First-principles data

With DFT-PBEsol, we obtain for Al<sub>4</sub>CuAu [I422] a DOS within ~0.4 eV of E<sub>F</sub> of 0.329 states/eV per atom.

With MACE-MPA-0 (machine-learned potential), we obtain for a neutral Mg vacancy in MgZnO2 [R-3m] (under +2.4% of biaxial strain in the (0001) plane ({111} on the underlying cubic axes), 28-atom cell, from the pure elements) a formation energy of 6.0 eV.

Calculations on a (0001)-oriented surface of W<sub>4</sub>Ti [R-3m] (film thickness 9.2 Å) with DFT-PBE yield a surface formation energy of 3.2 J m-2.

With DFT-PBEsol, we obtain for the (110) surface of HfZrO4 [I41/a] (5.4 Å film) a surface formation energy of 1.8 J m-2.

With MACE-MPA-0 (machine-learned potential), we obtain for Al<sub>2</sub>Ga<sub>4</sub>P<sub>3</sub>Sb<sub>3</sub> [Cm] a G<sub>H</sub> of 33.22 GPa, an E<sub>VRH</sub> of 85.52 GPa, a max. Γ phonon freq. (computed cell) of 391.2 cm⁻¹, a Poisson's ratio ν<sub>H</sub> in the Hill approximation of 0.287, a H<sub>V</sub> (empirical estimate) of 5.016 GPa and a v<sub>L</sub> (polycrystal) of 5.049 km s⁻¹.

Calculations on the (110) surface of fluorite-type Al2Cu [Fm-3m] (16.4 Å film) with DFT-PBE yield a DOS within ~0.2 eV of E<sub>F</sub> of 0.332 states/eV per atom.

Calculations on Heusler SnTiRu<sub>2</sub> with PET-OMAD-S (machine-learned potential) yield an E<sub>form</sub> of -0.6 eV/atom.

Calculations on the (101) surface of CuO [P42/mmc] (5.0 Å film) with PBE+D3(BJ) yield a DOS within ~0.2 eV of E<sub>F</sub> of 0.600 states/eV per atom.

In experiments on AlN (P63mc), the electron affinity is 1.9 eV. With HSE06@PBE, we obtain for a (10-10)-oriented surface of wurtzite aluminum nitride [P6<sub>3</sub>mc] (film thickness 10.7 Å) a conduction band minimum below the vacuum level of 2.6 eV.

Calculations on a neutral W-on-Ti antisite (site 2 of 2) in WTi3C4 [R-3m] (32-atom cell) with DFT-PBE yield a DOS within ~0.4 eV of E<sub>F</sub> of 0.322 states/eV per atom.

With CHGNet 0.3.0 (machine-learned potential), we obtain for a (100)-oriented surface of FeNi [C2/m] (film thickness 4.1 Å) a surface formation energy of 1.3 J m-2.

Experiment gives the (110) surface of GaAs (F-43m) a surface energy of 0.86 J/m² (zinc-blende, (110) face). Calculations on a (110)-oriented surface of zinc-blende gallium arsenide (film thickness 8.2 Å) with SevenNet-l3i5 (machine-learned potential) yield a surface formation energy of 0.5 J m-2.

As measured, bulk CdSnAs2 (chalcopyrite, I-42d) has a band gap of 0.26 eV. With PBE+D3, we obtain for a (110)-oriented surface of chalcopyrite cadmium tin arsenide [I-42d] (film thickness 8.6 Å) a calculated band gap of 0.7 eV.

Calculations on a Ge-for-In substitution (next to 1 As and 3 Sb) in AlIn<sub>2</sub>AsSb<sub>2</sub> [P3m1] (1 in every 8, with +2% equibiaxial strain parallel to (0001) in the ordered crystal's frame) with DFT (LDA) (remark: doubtful) yield an energy of substitution of 0.8 eV.

With DFT (LDA), we obtain for MgTaNbO6 [P-421m] a calculated largest eigenvalue gap in the neighborhood of the Fermi level of 2.385 eV and a calculated electronic gap between occupied and empty levels of 2.385 eV.

Calculations on Al<sub>2</sub>SbAs [P-4m2] with DFT-HSE06 (remark: doubtful: it includes the strain energy of another functional's geometry) yield an alloy formation enthalpy from the F-43m parent compounds AlSb and AlAs of 39.91 meV/atom.

Calculations on a S-for-As substitution (site 3 of 4) in AlGa<sub>5</sub>As<sub>6</sub> [R3] (site fraction 1/12) with PET-OMat-S (machine-learned potential) yield an energy of substitution of -0.1 eV.

Calculations on a Bi-for-Te substitution (site 3 of 3) in Mo<sub>2</sub>SeTe<sub>3</sub> [P3m1] (site fraction 1/12) with PET-OMat-S (machine-learned potential) (remark: doubtful: it includes the strain energy of another functional's geometry) yield an energy of substitution of 1.2 eV.

With DFT-r2SCAN, we obtain for a (010)-oriented surface of AlB<sub>3</sub>N<sub>2</sub>P<sub>2</sub> [Cm] (film thickness 7.6 Å) a surface formation energy of 0.6 J m-2.

With DFT-PBE, we obtain for a C-for-N substitution (site 4 of 4) in SnMg<sub>2</sub>GeN<sub>4</sub> [Pc] (dopant: C, 6.25%) a calculated largest eigenvalue gap in the neighborhood of the Fermi level of 0.846 eV and a calculated electronic gap between occupied and empty levels of 0.562 eV.

Calculations on Bi substituting for Te in a sheet of Sb2Se2Te (1 in 7) with DFT-PBE yield an energy of substitution of 1.2 eV.

With DFT-PBEsol, we obtain for SnPbSSe [R3m] (remark: without LO-TO splitting) a highest optical phonon frequency at Γ of 183 cm⁻¹.

Calculations on GeSi<sub>3</sub>C<sub>3</sub>Sn [Pmm2] with DFT-r2SCAN yield a DOS within ~0.4 eV of E<sub>F</sub> of 0.082 states/eV per atom.

With DFT (LDA), we obtain for a two-dimensional (2D) nanosheet of ScSbSeTe<sub>2</sub> [R3m] (1-layer-thick film) (remark: doubtful) a conduction band minimum below the vacuum level of 4.9 eV.